First-principles data

At the HSE06 hybrid DFT level, a Mg substitutional on Pd in cubic In7Pd3 (space group Im-3m) (1 out of 12) shows a N(E) within ~0.4 eV of E_F of 0.189 states/eV per atom.

According to DFT (PBEsol), an As substitutional on Sn in cubic Pd7Sn (space group Fm-3m) (1 out of 4) has a substitutional energy of 1.07 eV.